Calculations on an m-ZrO2 (001) slab in vacuum (P21/c, 6 cation layers) (2×1 cell, bare faces, 2 gallium in place of zirconium and 1 oxygen vacancy per 54 Å² cell, dopants in the first cation layer from the surface) with LDA on r2SCAN+rVV10 geometries (remark: not checked against measurements) yield a solution energy per Ga, taking up β-Ga2O3 and giving off monoclinic ZrO2 of 0.018 eV per Ga and a change in vacuum-level offset upon doping (face nearer the dopants minus far face) of -0.01 eV.

With LDA on r2SCAN+rVV10 geometries, we obtain for a freestanding rutile-type TiO2 (P42/mnm) nanosheet with (110) faces and a thickness of 6 cation layers (2×1, no adsorbates, 2 Ga_Ti + 1 V_O / 38 Å², dopants mid-film) (remark: not checked against measurements) a solution energy (taking up β-Ga2O3 and giving off rutile TiO2) of 0.832 eV per Ga and a vacuum-level step change abs(ΔE_vac(doped) − ΔE_vac(undoped)) of 0.36 eV.

Calculations on a substrate-free Hf0.5Zr0.5O2 film with a thickness of 6 cation layers, cut parallel to the (100) plane of the polar Pca21 crystal (polar axis ∥ c, Hf–Zr alternating planes, 1×2 cell, bare, 2 Ga on Hf and 1 V_O per 51 Å² cell, dopants at the outermost cation layer of the lower-vacuum-level face (as found before doping)) with r2SCAN on r2SCAN+rVV10 geometries (remark: not checked against measurements; the doped film is only metastable) yield a solution energy per Ga, taking up β-Ga2O3 and giving off monoclinic HfO2 of -0.221 eV per Ga and a Δ(ΔE_vac) on doping (higher minus lower vacuum-level face of the undoped film) of -0.25 eV.